PBEsol run on (101)-oriented tetragonal LaRu2Sb2 surface in I4/mmm, no. 139, 4.1 Å thick layer finished: work function Φ = 4.46 eV
HSE06 run on (11-20)-oriented rhombohedral AgCu2Ni surface in R-3m, no. 166, 6.6 Å thick layer finished: work function Φ = 4.15 eV
HSE06 run on (100)-oriented tetragonal CuIr8 surface in I4/mmm, no. 139, 4.0 Å thick layer finished: work function Φ = 4.67 eV
LDA run on TaNiGe in Pnma, (100) surface, 9.3 Å film finished: work function Φ = 4.84 eV
r²SCAN run on (110)-oriented tetragonal Ba5Mg surface in P4/mmm, no. 123, 12.3 Å thick layer finished: work function Φ = 2.35 eV
r²SCAN run on (010)-oriented monoclinic CoHfSi2Zr surface in C2/m, no. 12, 5.8 Å thick layer finished: work function Φ = 4.17 eV
PBEsol run on (100)-oriented monoclinic AgNiO2 surface in C2/m, no. 12, 5.2 Å thick layer finished: work function Φ = 5.31 eV
MS0 run on IScTe, Bi-on-Te substitution (Bi_Te) in a sheet, substituted fraction x = 1/12 finished: work function Φ = 5.33 eV
r2SCAN+SOC run on (11-20)-oriented rhombohedral Au2CaMg surface in R-3m, no. 166, 9.3 Å thick layer finished: work function Φ = 3.70 eV
PBEsol run on BaYBi in I4/mmm, (100) surface, 4.9 Å film finished: work function Φ = 2.73 eV
LDA run on CdBiSb in P3m1, (11-20) surface, 6.4 Å film finished: work function Φ = 4.25 eV
HSE06 run on Ga2NY4, (001) slab, approximately 15 Å thick, indexed in the ordered unit cell, with Sc on the outermost Y sites finished: work function Φ = 2.99 eV